DFT results

revTPSS gives Li2SrPbN2 (space group Fmmm) (remark: doubtful: it includes the strain energy of another functional's geometry) an E_mix (ref. LiSrN and LiPbN, both P42/mmc) of -10.79 meV/atom.